First-principles data

Within PBEsol, half-Heusler FeSbV (fixed NbFeSb cell) is found to have a bulk modulus of 120 GPa.
tetragonal FeMnNi3Pd3 (P-4m2, no. 115) (+1% isotropic strain within the (001) plane) was studied in PBEsol, where its density of states within about 0.2 eV of the Fermi level equals 0.685 states/eV per atom, its spin polarisation near the Fermi level equals -40.75 %, its largest spin moment on one atom equals 3.698 μB, its energy relative to the unstrained cell equals 1.726 meV/atom and its mean in-plane stress, positive in tension equals 2.283 GPa.
Within r2SCAN, monoclinic Ag3AlCu3Sn (Pm, no. 6) (+2.4% isotropic strain within the (001) plane) is found to have a longest distance from Ag to its first shell of neighbours of 2.989 Å.
rhombohedral Co3InO6 (R3, no. 146) was studied in PBEsol (remark: doubtful), where its mean electron effective mass equals 4.42 electron masses.